DFT results

Formula  System  Method  Remark  Result
adsorbed H$_{2}$ on Rh(111) (cyclopentadienyl precoverage 2.5 nm⁻²)  surface cell area 1.57 nm²  rev-vdW-DF2  an adsorbed state may be short-lived  shortest bond from adsorbate H to surface Rh 1.66 Å; H-H bond length within the adsorbate 0.98 Å
Al(CH3CH(CH2)CH3)3F adsorbed on Al/Rh-terminated RhAl(110)  -  rev-vdW-DF2  -  shortest bond from adsorbate H to surface Rh 1.92 Å; shortest bond from adsorbate F to surface Al 1.84 Å; longest Al-C bond length within the adsorbate 2.05 Å; longest C-C bond length within the adsorbate 1.54 Å; C-H bond length within the adsorbate 1.15 Å; Al-F bond length within the adsorbate 1.85 Å